Computed values

Compound & Case & Theory & Remark & Result \\
\hline
hydroxylated (101) face of α-cristobalite SiO2 with 4.9 OH nm⁻² present as single silanols & band of the antisymmetric deformation of CH3 bonded to Si (6 modes per cell) at the reacting site before the step O-SiMe3* + Sn(NMe2)4 → O-Sn(NMe2)3* + SiMe3(NMe2) (earlier: SiMe3(NMe2) binds at O-H and loses NMe2 as HNMe2), 1.6 nm² surface cell & DFT (PBEsol) & not checked against measurements; rough, from few k-points & infrared band strength per cell, summed over the two in-plane axes 6.3 km/mol \\
β-Si3N4(0001) surface terminated with 6.0 NH2 and 6.0 NH per nm² & band of the wag of NH2 bonded to Hf and Si (the 2nd highest in wavenumber of 3 such; one mode per cell) at the reacting site after the step N-H* + HfCl4 → N-HfCl3* + HCl, 1.5 nm² surface cell & rev-vdW-DF2 & not checked against measurements; the product may have lower forms & out-of-plane IR intensity per cell 26 km/mol \\
bare (0001)-oriented Ru & band of the antisymmetric deformation of CH3 bonded to three Ru (the lower in wavenumber of 2 such; one mode per cell) at the reacting site before the step Me* + H* → CH4 (earlier: CH4 dissociates at a bond to H), 1.0 nm² surface cell & DFT (PBEsol) & not checked against measurements & out-of-plane IR intensity per cell 0.4 km/mol \\
clean monoclinic HfO2(-111) surface & band of the rock of CH3 bonded to N (the 2nd highest in wavenumber of 3 such; one mode per cell) at the reacting site after the step SiMe2(NMe2)2 → SiMe2(NMe2)* + NMe2*, 1.3 nm² surface cell & rev-vdW-DF2 & not checked against measurements; the product may have lower forms & out-of-plane IR intensity per cell 0.7 km/mol \\
amorphous InGaZnO4 surface carrying 6.9 × 10¹⁴ OH/cm² & band of the symmetric N-C stretch of CH2 bonded to C and N (mixed with the N-Si stretch of SiH2 bonded to N and O; rock of CH3 bonded to C; the lower in wavenumber of 2 such; one mode per cell) at the reacting site before the step O-SiH2(NEt2)* + H2O → O-SiH2(OH)* + HNEt2 (earlier: SiH2(NEt2)2 binds at O-H and loses NEt2 as HNEt2), 1.2 nm² surface cell & DFT (PBEsol) & not checked against measurements; one small patch, and a learned potential made the glass & out-of-plane IR intensity per cell 0.0 km/mol \\
clean Si(001)-2×1 & band of the rock of SiH3 bonded to Ge (2 modes per cell) at the reacting site after the step SiH4(g) → SiH3* + H* (at neighbouring atoms of two dimers in one row (bare Si and bare Ge)), 2.4 nm² cell & DFT (PBEsol) & not checked against measurements; the product may have lower forms & out-of-plane IR intensity per cell 0.4 km/mol \\